According to r2SCAN, the (10$\bar{1}$4) surface of rhombohedral RbPb$_{26}$Se$_{26}$F in R3m has a surface formation energy of 0.32 J m⁻². According to r2SCAN, the (111) surface of monoclinic Nb$_{35}$WN$_{18}$ in Cm has a surface formation energy of 2.59 J m⁻². At the r2SCAN level, the (321) surface of tetragonal Ta$_{4}$Pt$_{5}$Ge$_{5}$ in I$\bar{4}$ (remark: may be polar) shows a surface formation energy of 1.97 J m⁻². According to r2SCAN, the (101) surface of triclinic Be$_{2}$Sn$_{3}$Se$_{3}$S$_{3}$Cl$_{4}$ in P$\bar{1}$ has a surface formation energy of 0.15 J m⁻². According to r²SCAN+rVV10, the (111) surface of cubic Ag$_{3}$Sn$_{2}$Si$_{3}$P$_{6}$ in I$\bar{4}$3m (remark: may be polar) has a surface formation energy of 1.13 J m⁻². According to r2SCAN, the (001) surface of monoclinic TaPt$_{3}$ in P2$_{1}$/m has a surface formation energy of 2.02 J m⁻². According to r2SCAN, the (10-10) surface of Ba3SrRu2O9 in P63/mmc has a surface formation energy of 0.93 J m⁻². According to r²SCAN+rVV10, the (01$\bar{1}$2) surface of rhombohedral Na$_{2}$ScSbSe$_{4}$ in R$\bar{3}$m has a surface formation energy of 0.56 J m⁻².